First-principles data

## PbN₃Cl in P2₁/m, neutral nitrogen vacancy (site 1 of 3), 40-atom cell
LDA results
net spin moment of the cell: 0.999 μB
largest spin moment on one atom: 0.212 μB

## YAuBi₂ in C2/m, neutral gold vacancy, 32-atom cell
r2SCAN results
mean outward shift of the defect site's first shell of neighbours: -0.045 Å
largest shift of a host atom: 0.166 Å